Computed values

| Formula | Space group | Case | Functional | Remark | Result | measured |
|---|---|---|---|---|---|---|
| yttrium indium gallium nitride Y3InGaN5 | R3m | - | LDA | - | formation energy -1.2 eV per atom | - |
| Bi3Sb3Se2STe6 | - | ultrathin sheet | PBE | - | lattice constant a 7.385 Å; mean distance to the nearest neighbour 2.963 Å; height between the outermost atoms 7.379 Å; shortest distance from S to its first shell of neighbours 2.717 Å; longest distance from S to its first shell of neighbours 2.717 Å | - |
| scandium indium nitride ScInN2 | Imma | - | MACE-MPA-0+D3(BJ) (machine-learned potential) | - | transverse speed of sound in a polycrystal 4.269 km/s; elastic Debye temperature 617.7 K | - |
| Mg2SnSiN4 | I-4 | +0.75% biaxial strain in the (100) plane | PBEsol | - | theoretical smallest direct gap 2.267 eV | - |
| yttrium scandium indium nitride YScInN3 | Imm2 | - | WC | - | theoretical smallest direct gap 1.471 eV | - |
| Y2In3BN6 | Cm | - | r2SCAN | - | volume 15 Å³ per atom | - |
| AlB7N8 | P-6m2 | - | PBE+D3(BJ) | - | lattice constant a 2.611 Å; lattice constant c 26.26 Å; density 2.299 g/cm³; mean distance to the nearest neighbour 1.508 Å | - |
| lithium iron silicide LiFe6Si4 | R-3m | - | PBE | - | formation energy -0.4 eV per atom | - |
| hafnium zirconium nitride Hf3Zr5N8 | P3m1 | - | r2SCAN | - | formation energy -2.0 eV per atom | - |
| Li2TeO3 | C2/c | -1.2% biaxial strain in the (001) plane | PBE+D3(BJ) | - | energy relative to the unstrained cell 1.345 meV/atom; mean in-plane stress, positive in tension -1.102 GPa | - |
| InSe | - | sheet | PBEsol | - | lattice constant a 4.003 Å; lattice constant b 11.04 Å; mean distance to the nearest neighbour 2.644 Å; height between the outermost atoms 3.376 Å; shortest distance from In to its first shell of neighbours 2.644 Å; longest distance from In to its first shell of neighbours 2.755 Å | - |
| B2 PtAl | Pm-3m | - | PBE | - | formation energy -1.0 eV per atom | PtAl (P213): formation enthalpy = -47.95 kcal/mol (298 K) |
| GeSi2O6 | C222 | +2% biaxial strain in the (100) plane | PBEsol | doubtful | hole mass (harmonic mean over directions) 2.629 m_e | - |
| NaP2BiSe6 | P21 | +0.5% biaxial strain in the (001) plane | PBE | - | volume 27 Å³ per atom | - |
| indium copper oxide InCuO | P4_322 | at 1.5 GPa | r2SCAN | - | theoretical band gap 0.0 eV | - |
| Ni3AgCuIn | P-6m2 | at 2.5 GPa | LDA | - | density of states within about 0.2 eV of the Fermi level 0.645 states/eV per atom | - |
| indium aluminum oxide InAl3O6 | R3 | - | PBE | without LO-TO splitting | highest zone-center phonon 685 cm⁻¹ | - |
| Al3As2Sb | P3m1 | +1% biaxial strain in the (10-10) plane | r²SCAN+rVV10 | - | volume 25 Å³ per atom | - |
| GeSi3C4 | P3m1 | - | PET-OMat-S+D3(BJ) (machine-learned potential) | - | bulk modulus 208 GPa | - |
| Ca6BiPbN2 | Fm-3m | - | LDA | - | formation energy -1.1 eV per atom | - |
| RbN3 | P4/mmm | - | r2SCAN | - | theoretical band gap 4.2 eV | - |
| B1 SrTe | - | - | PBEsol+SOC | - | electron effective mass 0.33 electron masses | - |
| rutile-type MgH2 | - | - | vdW-DF-C09 | - | electron effective mass 0.47 electron masses | - |
| indium gallium selenide InGaSe2 | - | ultrathin sheet, +2% uniaxial strain along a shortest lattice vector | PBEsol | without LO-TO splitting | highest zone-center phonon 264 cm⁻¹ | - |